CoMnFeS4 in Imma
functional: PBE
remark: not the ground state
energy of formation: -0.44 eV/atom

NaBS2 in Pmc21
functional: LDA
energy of formation: -0.73 eV/atom

Cr4OTe3Cl4 in Pmm2
functional: PBE
remark: doubtful: it includes the strain energy of another functional's geometry
energy of formation: -0.77 eV/atom

PtPdSi2 in Cc
functional: r²SCAN
remark: doubtful: it includes the strain energy of another functional's geometry
energy of formation: -0.59 eV/atom

SrAg5 in P6/mmm
functional: vdW-DF-cx
remark: doubtful: it includes the strain energy of another functional's geometry
energy of formation: -0.17 eV/atom

Cu8SbAs3 in Amm2
functional: PBE
energy of formation: 0.02 eV/atom

LaNi8Zn3 in I41/amd
functional: PBE
energy of formation: -0.21 eV/atom

La2AuGe3Si3 in Amm2
functional: PBEsol
energy of formation: -0.45 eV/atom

MgPb4Se2Te3 in I-4m2
functional: LDA
remark: doubtful: it includes the strain energy of another functional's geometry
energy of formation: -0.31 eV/atom

In3B5N8 in P3m1
functional: r2SCAN+D3(BJ)-ATM
energy of formation: 0.12 eV/atom

MgZnSe2 in R-3m
functional: PBEsol
remark: doubtful: it includes the strain energy of another functional's geometry
energy of formation: -0.80 eV/atom

Pb2GeSe3 in P-3m1
functional: r²SCAN
remark: doubtful: it includes the strain energy of another functional's geometry
energy of formation: -0.47 eV/atom

Cr3Mn3Ir2 in P-6m2
functional: LDA
energy of formation: -0.09 eV/atom

A15 Cr3Ge
functional: PBE
energy of formation: -0.11 eV/atom

Si3GeO8 in Cm
functional: PBE
remark: doubtful: it includes the strain energy of another functional's geometry
energy of formation: -2.21 eV/atom

stishovite (SiO2)
functional: LAK
energy of formation: -2.84 eV/atom
lab value: formation enthalpy -874.4 kJ/mol (stishovite, 298 K)

rock-salt HfN in Fm-3m
functional: PBE
energy of formation: -1.87 eV/atom
lab value: formation enthalpy -88.24 kcal/mol (cubic)

zinc-blende SiGe
functional: PBE
energy of formation: 0.03 eV/atom

Fe2Pt3Ni3 in P4mm
functional: PBEsol
energy of formation: -0.12 eV/atom

InBP2 in P-4m2
functional: r²SCAN
energy of formation: -0.02 eV/atom

AlBiO4 in P3121
functional: PBE
remark: doubtful: it includes the strain energy of another functional's geometry
energy of formation: -1.41 eV/atom

Pt6TiSi2 in P-6
functional: r²SCAN
energy of formation: -0.67 eV/atom

CoCl2, 2D sheet
functional: revPBE
energy of formation: -0.64 eV/atom

Ga3PAs2 in P3m1, P3m1 configuration, 17% heteroatomic pairs
functional: revPBE
energy of formation: -0.36 eV/atom

KRbCd2F6 in Fm-3m
functional: PBE
remark: doubtful
energy of formation: -2.43 eV/atom

Sn3V2S2Se8 in P3m1
functional: optB88-vdW
remark: doubtful: it includes the strain energy of another functional's geometry
energy of formation: -0.45 eV/atom

Sc2PbZrO6 in P4/mmm
functional: PBE
energy of formation: -2.50 eV/atom

CdZnTe2 in P63mc
functional: AM05
energy of formation: -0.30 eV/atom

ScBAlN3 in P3m1
functional: PBEsol
energy of formation: -1.01 eV/atom

Cd2LaSbO6 in R-3
functional: revTPSS
remark: doubtful: it includes the strain energy of another functional's geometry
energy of formation: -1.83 eV/atom

HfGeTi2O8 in Pmm2
functional: r2SCAN+D3(BJ)
remark: doubtful: it includes the strain energy of another functional's geometry
energy of formation: -2.91 eV/atom

TaNb6N7 in P-6m2
functional: PET-MAD-S 1.6 (machine-learned potential)
energy of formation: -1.37 eV/atom